Simulation summary

1. Heusler TiCo2Sn [Fm-3m], +2% uniaxial strain along [110]: DFT-PBEsol (remark: doubtful) mean density of states in a window of roughly ±0.2 eV centred on E_F 0.420 states/eV per atom, spin polarization around the Fermi energy 35.05 %